## Mg5ZnO6 (C2/m, monoclinic), Li(Mg) center, 4g (0, 0.33, 0)
r2SCAN with HSE06 band edges results
remark: further charges may be stable
unpaired electron number in the q = 0 state: 1
unpaired electron number in the q = -1 state: 0.00

## ordered Mg0.125Zn0.875Se (F-43m, cubic), Ce(Zn) center, 4b site (0.5, 0.5, 0.5)
r2SCAN with HSE06 band edges results
remark: further charges may be stable
unpaired electron number in the q = +1 state: 1

## Hf3TiO8 (I-42m), Nb on Hf's site, site 4d at 0 0.5 0.25
r2SCAN with HSE06 band edges results
remark: further charges may be stable
unpaired electron number in the q = +1 state: 0.00
unpaired electron number in the q = 0 state: 1
unpaired electron number in the q = -1 state: 2

## ordered AlAs0.5P0.5 (P-4m2, tetragonal), Mg(Al) center
r2SCAN with HSE06 band edges results
remark: further charges may be stable
unpaired electron number in the q = 0 state: 1
unpaired electron number in the q = -1 state: 0.00

## Li4P2S6 (P-3m1, trigonal), V(S) center, Wyckoff position 6i (0.44, 0.56, 0.75)
r2SCAN with HSE06 band edges results
remark: further charges may be stable
unpaired electron number in the q = +2 state: 0.00
unpaired electron number in the q = +1 state: 1
unpaired electron number in the q = 0 state: 0.00

## Ba2AlNbO6 (Fm-3m, cubic), O(i) center
r2SCAN with HSE06 band edges results
unpaired electron number in the q = +2 state: 0.00
unpaired electron number in the q = +1 state: 1
unpaired electron number in the q = 0 state: 0.00
unpaired electron number in the q = -1 state: 1
unpaired electron number in the q = -2 state: 0.00

## o'-P2O5, V(O) center, Wyckoff position 8d at (0.13, 0.0, 0.29)
r2SCAN+rVV10 with HSE06 band edges results
unpaired electron number in the q = +2 state: 0.00
unpaired electron number in the q = 0 state: 0.00
unpaired electron number in the q = -1 state: 1
unpaired electron number in the q = -2 state: 0.00

## α-Mg3Bi2, Co(Mg) center, Wyckoff 2d, x = 1/3, y = 2/3, z = 0.37
r2SCAN+rVV10 with HSE06 band edges results
unpaired electron number in the q = 0 state: 3
unpaired electron number in the q = -1 state: 2

## MgSiO3 orthopyroxene, Mg(i) center
r2SCAN with HSE06 band edges results
remark: further charges may be stable
unpaired electron number in the q = +2 state: 0.00
unpaired electron number in the q = +1 state: 1

## Ca(SCN)2 (C2/c, monoclinic), P(S) center
r2SCAN with HSE06 band edges results
unpaired electron number in the q = +2 state: 1
unpaired electron number in the q = +1 state: 0.00
unpaired electron number in the q = 0 state: 1
unpaired electron number in the q = -1 state: 0.00

## pseudobrookite MgTi2O5, F(O) center, Wyckoff 4c, x = 0, y = 0.78, z = 0.25
r2SCAN with HSE06 band edges results
remark: further charges may be stable
unpaired electron number in the q = +1 state: 0.00
unpaired electron number in the q = 0 state: 1

## Li2HfF6 (P-31m, trigonal), S(F) center
r2SCAN with HSE06 band edges results
remark: further charges may be stable
unpaired electron number in the q = +3 state: 0.00
unpaired electron number in the q = +2 state: 1
unpaired electron number in the q = +1 state: 0.00
unpaired electron number in the q = 0 state: 1
unpaired electron number in the q = -1 state: 0.00

## α-GeTe (R3m, rhombohedral), Al(i) center
r2SCAN+rVV10 with HSE06 band edges results
remark: further charges may be stable
unpaired electron number in the q = +3 state: 0.00
unpaired electron number in the q = +1 state: 0.00
unpaired electron number in the q = 0 state: 1

## zinc-blende ZnSe (F-43m), Ti on Zn's site
r2SCAN with HSE06 band edges results
unpaired electron number in the q = +2 state: 0.00
unpaired electron number in the q = +1 state: 1
unpaired electron number in the q = 0 state: 2

## Hf2ON2 (P1, triclinic), C(N) center, site 1a: 0.98 0.2 0.92
r2SCAN with HSE06 band edges results
unpaired electron number in the q = +1 state: 2
unpaired electron number in the q = 0 state: 1
unpaired electron number in the q = -1 state: 0.00

## kesterite Ag2ZnSnTe4, Sn(Zn) center
r2SCAN+rVV10 with HSE06 band edges results
remark: further charges may be stable
unpaired electron number in the q = +2 state: 0.00
unpaired electron number in the q = +1 state: 1
unpaired electron number in the q = 0 state: 0.00

## B3 BeTe, V(Be) center
r2SCAN with HSE06 band edges results
remark: further charges may be stable
unpaired electron number in the q = -1 state: 1
unpaired electron number in the q = -2 state: 0.00

## rhombohedral BiI3 (R-3), Eu on Bi's site
r2SCAN+rVV10 with HSE06 band edges results
remark: further charges may be stable
unpaired electron number in the q = 0 state: 6
unpaired electron number in the q = -1 state: 7

## AgMg2InS4 (I-42m), Mg on Ag's site
r2SCAN with HSE06 band edges results
remark: further charges may be stable
unpaired electron number in the q = +1 state: 0.00
unpaired electron number in the q = 0 state: 1

## HfP2S6 (Fdd2), P vacancy
r2SCAN+rVV10 with HSE06 band edges results
unpaired electron number in the q = +1 state: 0.00
unpaired electron number in the q = 0 state: 1
unpaired electron number in the q = -1 state: 0.00

## NdB3O6 (C2/c, monoclinic), V(B) center, Wyckoff position 4e at (0, 0.78, 0.25)
r2SCAN with HSE06 band edges results
unpaired electron number in the q = +3 state: 0.00
unpaired electron number in the q = +2 state: 1
unpaired electron number in the q = +1 state: 0.00
unpaired electron number in the q = -2 state: 1
unpaired electron number in the q = -3 state: 0.00

## Ba4B2ON4 (Cmce, orthorhombic), N(O) center
r2SCAN with HSE06 band edges results
unpaired electron number in the q = +1 state: 2
unpaired electron number in the q = 0 state: 1
unpaired electron number in the q = -1 state: 0.00

## BaTeO3 (P21/m), N on O's site, site 2e at 0.85 0.25 0.89
r2SCAN with HSE06 band edges results
remark: further charges may be stable
unpaired electron number in the q = +3 state: 2
unpaired electron number in the q = +1 state: 0.00
unpaired electron number in the q = 0 state: 1
unpaired electron number in the q = -1 state: 0.00

## huntite-type YAl3(BO3)4, V(B) center, Wyckoff position 9e at (0.56, 0, 0.5)
r2SCAN with HSE06 band edges results
remark: further charges may be stable
unpaired electron number in the q = +2 state: 1
unpaired electron number in the q = +1 state: 0.00
unpaired electron number in the q = -1 state: 0.00
unpaired electron number in the q = -2 state: 1
unpaired electron number in the q = -3 state: 0.00

## chalcopyrite CuAlS2, Al(i) center
r2SCAN with HSE06 band edges results
unpaired electron number in the q = +3 state: 0.00
unpaired electron number in the q = +2 state: 1
unpaired electron number in the q = +1 state: 0.00
unpaired electron number in the q = 0 state: 1
unpaired electron number in the q = -1 state: 0.00

## MgGe2O5 (P-1, triclinic), Cl(O) center, Wyckoff position 2i (0.31, 0.36, 0.62)
r2SCAN with HSE06 band edges results
unpaired electron number in the q = +1 state: 0.00
unpaired electron number in the q = 0 state: 1
unpaired electron number in the q = -1 state: 0.00

## CdBeS2 (Pna21), In on Cd's site
r2SCAN with HSE06 band edges results
unpaired electron number in the q = +1 state: 0.00
unpaired electron number in the q = 0 state: 1
unpaired electron number in the q = -1 state: 0.00

## SrGeO3 (P-1), interstitial O
r2SCAN with HSE06 band edges results
unpaired electron number in the q = +1 state: 1
unpaired electron number in the q = 0 state: 0.00
unpaired electron number in the q = -2 state: 0.00

## Al4SnSe7 (Pc, monoclinic), Mg(Al) center, site 2a: 0.5 0.07 0.0
r2SCAN+rVV10 with HSE06 band edges results
unpaired electron number in the q = +1 state: 0.00
unpaired electron number in the q = 0 state: 1
unpaired electron number in the q = -1 state: 0.00

## AuAlTe2 (P42/m), Al on Te's site
r2SCAN+rVV10 with HSE06 band edges results
remark: further charges may be stable; From another starting structure this defect rearranged the whole cell, so a lower form exists, its energies are upper limits, and its levels may be wrong
unpaired electron number in the q = +3 state: 0.00
unpaired electron number in the q = +1 state: 0.00
unpaired electron number in the q = -1 state: 0.00
unpaired electron number in the q = -2 state: 1
unpaired electron number in the q = -3 state: 0.00

## B-Ta2O5, W(Ta) center
r2SCAN with HSE06 band edges results
unpaired electron number in the q = +1 state: 0.00
unpaired electron number in the q = 0 state: 1
unpaired electron number in the q = -1 state: 2
unpaired electron number in the q = -2 state: 3

## CdSnSbP (Cc, monoclinic), Nb(Sn) center
r2SCAN+rVV10 with HSE06 band edges results
unpaired electron number in the q = +1 state: 0.00
unpaired electron number in the q = 0 state: 1